DFT results

crystal & symmetry & system & theory & calculated energy band gap [eV] \\
\hline
tetragonal Ba$_{2}$IrAuGe & P4/nmm & (110)-oriented surface, 8.7 Å thick & hybrid DFT (HSE06) & 0.00 \\